First-principles data

step AlH$_{3}$I* + Cu* -> AlH$_{2}$I* + CuH* over Al/Cu-terminated θ CuAl$_{2}$(101) by harmonic transition-state theory on optB88-vdW//rev-vdW-DF2 (remark: the same calculation in rev-vdW-DF2 missed its lab check on barriers) → log10 of the forward rate constant in s⁻¹ at 200 °C, per site at unit coverages 9.4, log10 of the forward rate constant in s⁻¹ at 300 °C, per site at unit coverages 10.1, log10 of the forward rate constant in s⁻¹ at 400 °C, per site at unit coverages 10.6, base-10 logarithm of the per-site reverse rate constant in s⁻¹ at 300 °C and unit coverages 9.6
the reaction Ru(acac)2(CO)2* → Ru(acac)(CO)2* + acac* on Ru(0001) precovered with 5.7 NH per nm², 1.59 nm² cell, acac: acetylacetonate by harmonic transition-state theory on RPBE//rev-vdW-DF2 (remark: DFT didn't follow the whole path; may be too fast, as any rise to the separated fragments isn't counted; the reactant is unbound in this method, so this means little) → decadic logarithm of the forward rate coefficient in s⁻¹ at 200 °C 6.4, decadic logarithm of the forward rate coefficient in s⁻¹ at 300 °C 7.7, decadic logarithm of the forward rate coefficient in s⁻¹ at 400 °C 8.6
reaction Ni(Me-amd)* + H* → Ni* + HMe-amd* on Al-terminated NiAl(100), HMe-amd: N,N'-dimethylacetamidine, Me-amd: N,N'-dimethylacetamidinate by harmonic transition-state theory on r2SCAN+rVV10//rev-vdW-DF2 (remark: the same calculation in rev-vdW-DF2 missed its lab check on barriers) → log10 of the forward rate constant in s⁻¹ at 200 °C, per site at unit coverages -2.5, log10 of the forward rate constant in s⁻¹ at 300 °C, per site at unit coverages 0.2, log10 of the forward rate constant in s⁻¹ at 400 °C, per site at unit coverages 2.1, base-10 logarithm of the per-site reverse rate constant in s⁻¹ at 300 °C and unit coverages 2.8
the reaction Al(N(CH3)2)2(acac)* → Al(N(CH3)2)2* + acac* on Al/Ru-terminated RuAl(110), acac: acetylacetonate by harmonic transition-state theory on optB88-vdW//rev-vdW-DF2 (remark: the same calculation in rev-vdW-DF2 missed its lab check on barriers) → decadic logarithm of the forward rate coefficient in s⁻¹ at 200 °C 7.3, decadic logarithm of the forward rate coefficient in s⁻¹ at 300 °C 8.5, decadic logarithm of the forward rate coefficient in s⁻¹ at 400 °C 9.3, base-10 logarithm of the per-site reverse rate constant in s⁻¹ at 300 °C and unit coverages 13.1, log10 of the reactive uptake coefficient per gas-surface collision at T = 300 °C 0.0
the reaction SiHCl3* → SiHCl2* + Cl* on Ni/Si-terminated NiSi(111) precovered with 0.6 iPr-dad per nm², 1.54 nm² cell, iPr-dad: 1,4-diisopropyl-1,4-diazabutadiene by harmonic transition-state theory on rev-vdW-DF2 (remark: this method missed its lab check on clean surfaces' barriers; the path may rise further; only an estimate, as no saddle converged) → decadic logarithm of the forward rate coefficient in s⁻¹ at 200 °C 9.1, decadic logarithm of the forward rate coefficient in s⁻¹ at 300 °C 9.6, decadic logarithm of the forward rate coefficient in s⁻¹ at 400 °C 9.9, base-10 logarithm of the per-site reverse rate constant in s⁻¹ at 300 °C and unit coverages -3.3
the reaction Al(CH3CH(CH2)CH3)(Me-amd)* → Al(CH3CH(CH2)CH3)* + Me-amd* on Al/Cu-terminated η2-CuAl(001) (axes b < c < a), Me-amd: N,N'-dimethylacetamidinate by harmonic transition-state theory on RPBE//rev-vdW-DF2 (remark: a much lower path may exist) → decadic logarithm of the forward rate coefficient in s⁻¹ at 200 °C 5.1, decadic logarithm of the forward rate coefficient in s⁻¹ at 300 °C 6.7, decadic logarithm of the forward rate coefficient in s⁻¹ at 400 °C 7.8, base-10 logarithm of the per-site reverse rate constant in s⁻¹ at 300 °C and unit coverages 3.9
the reaction Ir(MeCp)(cod)* → Ir(cyclo[CCH2CH2CHCHCH2CH2CH])(MeCp)* + H* on Ir(211) precovered with 7.7 CO per nm², 1.82 nm² cell, cod: 1,5-cyclooctadiene by harmonic transition-state theory on RPBE//rev-vdW-DF2 (remark: may be too fast, as any rise to the separated fragments isn't counted; the reactant is unbound in this method, so this means little) → decadic logarithm of the forward rate coefficient in s⁻¹ at 200 °C -27.4, decadic logarithm of the forward rate coefficient in s⁻¹ at 300 °C -20.7, decadic logarithm of the forward rate coefficient in s⁻¹ at 400 °C -16.0
breakdown of RhCl(CO)$_{2}$* into RhCl(CO)* and CO* on an Rh(211) surface carrying a preadsorbed B layer of 10.3 atoms per nm², 1.07 nm² cell by harmonic transition-state theory on rev-vdW-DF2 (remark: this method missed its lab check on clean surfaces' barriers; it may split as it lands; may be too fast, as any rise to the separated fragments isn't counted) → decadic logarithm of the forward rate coefficient in s⁻¹ at 200 °C 10.7, decadic logarithm of the forward rate coefficient in s⁻¹ at 300 °C 11.1, decadic logarithm of the forward rate coefficient in s⁻¹ at 400 °C 11.4
*(CH$_{3}$)$_{3}$CNH$_{2}$ → *(CH$_{3}$)$_{3}$CNH + *H on C$_{6}$H$_{6}$*-precovered Mo(110), 1.7 C$_{6}$H$_{6}$* nm⁻², 1.75 nm² cell by harmonic transition-state theory on rev-vdW-DF2 (remark: this method missed its lab check on clean surfaces' barriers; may be too fast, as any rise to the separated fragments isn't counted) → decadic logarithm of the forward rate coefficient in s⁻¹ at 200 °C 6.9, decadic logarithm of the forward rate coefficient in s⁻¹ at 300 °C 7.9, decadic logarithm of the forward rate coefficient in s⁻¹ at 400 °C 8.6
scission of surface-bound SiH(CH$_{3}$)$_{3}$ into surface-bound SiH(CH$_{3}$)$_{2}$ and CH$_{3}$ on Cu(111) by harmonic transition-state theory on optB88-vdW//rev-vdW-DF2 (remark: the same calculation in rev-vdW-DF2 missed its lab check on barriers; a lower path, on which other bonds change too, may exist; only an estimate, as no saddle converged) → decadic logarithm of the forward rate coefficient in s⁻¹ at 200 °C -2.0, decadic logarithm of the forward rate coefficient in s⁻¹ at 300 °C 0.3, decadic logarithm of the forward rate coefficient in s⁻¹ at 400 °C 1.9, base-10 logarithm of the per-site reverse rate constant in s⁻¹ at 300 °C and unit coverages 6.9, log10 of the reactive uptake coefficient per gas-surface collision at T = 300 °C -9.8
elementary step CH$_{2}$C(O)CHC(O)O* + O* → CHC(O)CHC(O)O* + OH* on Pt(111) by harmonic transition-state theory on rev-vdW-DF2 (remark: this method missed its lab check on barriers) → log10 of the forward rate constant in s⁻¹ at 200 °C, per site at unit coverages -2.1, log10 of the forward rate constant in s⁻¹ at 300 °C, per site at unit coverages 0.6, log10 of the forward rate constant in s⁻¹ at 400 °C, per site at unit coverages 2.4, base-10 logarithm of the per-site reverse rate constant in s⁻¹ at 300 °C and unit coverages 3.1
CH$_{3}$CHOH* dissociation to CH$_{3}$CHO* + H* at the (111) surface of nickel by harmonic transition-state theory on RPBE//rev-vdW-DF2 → decadic logarithm of the forward rate coefficient in s⁻¹ at 200 °C 7.2, decadic logarithm of the forward rate coefficient in s⁻¹ at 300 °C 8.2, decadic logarithm of the forward rate coefficient in s⁻¹ at 400 °C 9.0, base-10 logarithm of the per-site reverse rate constant in s⁻¹ at 300 °C and unit coverages 4.7